Simulation summary

When Mg2Er [Fd-3m] is calculated with PBEsol+SOC, the magnetic moment is 0.76 μB per atom.
When Pb4SnS3Se2 [Imm2] is calculated with r2SCAN, the lattice constant a is 4.256 Å, the lattice constant b is 6.038 Å, the lattice constant c is 21.32 Å, the density is 7.284 g/cm³, the mean distance to the nearest neighbour is 2.976 Å and the mean distance from Se to its 6 nearest neighbours is 3.043 Å.